Simulation summary

ZrPd6Cu [P4/mmm] by Meep, on r2SCAN → 193 nm extinction ratio as a wire-grid polarizer 13.9 dB, optical transmission through the wire-grid polarizer (WGP) at 193 nm 26 %
Ga7ZnCa2 [No. 115] by Meep, on r2SCAN → 193 nm extinction ratio as a wire-grid polarizer 8.7 dB, optical transmission through the wire-grid polarizer (WGP) at 193 nm 28 %
In3GaSb4 [P-43m] by Meep, on r2SCAN → 193 nm extinction ratio as a wire-grid polarizer 8.4 dB, optical transmission through the wire-grid polarizer (WGP) at 193 nm 28 %
GaAuZr [No. 187], gap: HSE06, wavelength: 193, period: 100, width: 30, height: 150 by Meep, on PBEsol → 193 nm extinction ratio as a wire-grid polarizer 19.1 dB, optical transmission through the wire-grid polarizer (WGP) at 193 nm 34 %
CuTl2Br4 [No. 123], gap: own, wavelength: 193, period: 100, width: 30, height: 150 by Meep, on r2SCAN → 193 nm extinction ratio as a wire-grid polarizer 22.0 dB, optical transmission through the wire-grid polarizer (WGP) at 193 nm 28 %
MnBO3 [No. 15], gap: G0W0, wavelength: 193, period: 100, width: 30, height: 150 by Meep, on r2SCAN with the gap of VASP's G0W0 from r2SCAN → 193 nm extinction ratio as a wire-grid polarizer 32.1 dB, optical transmission through the wire-grid polarizer (WGP) at 193 nm 30 %
VAgS2 [No. 194] by Meep, on r2SCAN → 193 nm extinction ratio as a wire-grid polarizer 12.9 dB, optical transmission through the wire-grid polarizer (WGP) at 193 nm 25 %
Bi5Se8 [No. 216] by Meep, on r2SCAN+rVV10 → 193 nm extinction ratio as a wire-grid polarizer 8.7 dB, optical transmission through the wire-grid polarizer (WGP) at 193 nm 24 %
Bi2Cd2K [No. 129] by Meep, on r2SCAN+rVV10 → 193 nm extinction ratio as a wire-grid polarizer 5.8 dB, optical transmission through the wire-grid polarizer (WGP) at 193 nm 25 %
PbCd3Ho [No. 74] by Meep, on r2SCAN → 193 nm extinction ratio as a wire-grid polarizer 5.0 dB, optical transmission through the wire-grid polarizer (WGP) at 193 nm 25 %
spinel Sn3N4 [Fd-3m], gap: HSE06, wavelength: 193, period: 100, width: 30, height: 150 by an index that was given by hand (remark: with an index that was given by hand) → 193 nm extinction ratio as a wire-grid polarizer 57.1 dB, optical transmission through the wire-grid polarizer (WGP) at 193 nm 16 %, 193 nm refractive index (RI) of the film 2.88, extinction coefficient k of the film at 193 nm 1.01
AlGa4Co [No. 140] by Meep, on r2SCAN → 193 nm extinction ratio as a wire-grid polarizer 11.9 dB, optical transmission through the wire-grid polarizer (WGP) at 193 nm 32 %
ordered Al2CSe0.5S0.5 [No. 82], gap: HSE06, wavelength: 193, period: 100, width: 30, height: 150 by an index that was given by hand (remark: with an index that was given by hand) → 193 nm extinction ratio as a wire-grid polarizer 27.1 dB, optical transmission through the wire-grid polarizer (WGP) at 193 nm 28 %, 193 nm refractive index (RI) of the film 2.13, extinction coefficient k of the film at 193 nm 1.88
IrUSi [No. 62] by Meep, on r2SCAN → 193 nm extinction ratio as a wire-grid polarizer 23.1 dB, optical transmission through the wire-grid polarizer (WGP) at 193 nm 30 %
Co2Fe2Ge [No. 166] by Meep, on r2SCAN → 193 nm extinction ratio as a wire-grid polarizer 24.6 dB, optical transmission through the wire-grid polarizer (WGP) at 193 nm 28 %
rhodonite (manganese metasilicate) by Meep, on r2SCAN+U with the gap of HSE06 → 193 nm extinction ratio as a wire-grid polarizer 3.2 dB, optical transmission through the wire-grid polarizer (WGP) at 193 nm 79 %